Calculated properties

Q: What does r²SCAN+SOC give for Au2B2S2TeSe in C2?
A: The E_form is -0.03 eV atom⁻¹.